Calculated properties

compound  symmetry  method  result
monoclinic In$_8$N$_4$P$_2$SbAs  No. 8  DFT (PBEsol)  average nearest-neighbor distance around As (CN = 4) 2.608 Å; average nearest-neighbor distance around Sb (CN = 4) 2.751 Å
monoclinic Al$_6$In$_2$AsPSb$_6$  No. 8  HSE06 hybrid DFT  average nearest-neighbor distance around As (CN = 4) 2.575 Å; average nearest-neighbor distance around P (CN = 4) 2.513 Å
monoclinic Be$_2$Ge$_2$PSbAs$_2$  No. 5  r2SCAN meta-GGA  average nearest-neighbor distance around As (CN = 4) 2.365 Å; average nearest-neighbor distance around Sb (CN = 4) 2.516 Å
orthorhombic RhMnBaAsP  No. 20  DFT (PBEsol)  average nearest-neighbor distance around As (CN = 4) 2.383 Å
triclinic SnIn$_5$Sb$_2$AsTe  No. 1  r2SCAN meta-GGA  average nearest-neighbor distance around As (CN = 4) 2.671 Å
monoclinic GaIn$_6$AsP$_2$Sb$_4$  No. 8  r2SCAN meta-GGA  average nearest-neighbor distance around As (CN = 4) 2.625 Å; average nearest-neighbor distance around P (CN = 4) 2.584 Å
triclinic Ga$_6$As$_4$PSb  No. 1  HSE06 hybrid DFT  average nearest-neighbor distance around As (CN = 4) 2.474 Å
monoclinic Ni$_4$TiZrHfAs$_4$  No. 6  r2SCAN meta-GGA  average nearest-neighbor distance around As (CN = 4) 2.407 Å